Simulation summary

Within TASK, an O vacancy with 2 F atoms added near the interface between amorphous SiO2 and β-Ga2O3(-201) (interface 1, 1.0 Å deep in β-Ga2O3) (remark: one site in one model; shallow levels aren't counted) is found to have a favored defect charge state with the Fermi level at EV of β-Ga2O3 of 1 e and a most stable charge state q with Fermi level at the conduction-band minimum of β-Ga2O3 of 0.00 e.
N on O's site near the interface of amorphous Al2O3 on β-Ga2O3(-201) (3.3 Å into the β-Ga2O3 from interface 1) was studied in DFT (r2SCAN) (remark: one site in one model; shallow levels aren't counted; a charge that is stable in HSE06 wasn't tried in r2SCAN), where its favored defect charge state with the Fermi level at EV of β-Ga2O3 equals 2 e and its most stable charge state q with Fermi level at the conduction-band minimum of β-Ga2O3 equals -1 e.